Task: estimate the DFT-PBEsol result for polar orthorhombic HfO2 (space group 29) with cation-site Ca at 3.12% and compensating O vacancies on 1.56% of the O sublattice ((001) thin film under -3% epitaxial strain, equal biaxial, one Hf31CaO63 SQS supercell, single-domain, Cartesian 1 along the longest lattice vector of the polar cell, 3 along +P with fluorite as the zero of polarization) (remark: not checked against measurements).
Answer: stiffness coefficient C44 91 GPa, stiffness coefficient C55 98 GPa and stiffness coefficient C66 142 GPa

Q: What does DFT (LDA) give for polar orthorhombic (Pca21) HfO2 with Ti on 6.25% of the cation sites ((001) film at -2% biaxial strain, one quasi-random Hf30Ti2O64 cell, single domain, axis 1 the long one and 3 along the polarization as counted from fluorite) (remark: not checked against measurements)?
A: The stiffness coefficient C44 is 97 GPa, the stiffness coefficient C55 is 110 GPa and the stiffness coefficient C66 is 160 GPa.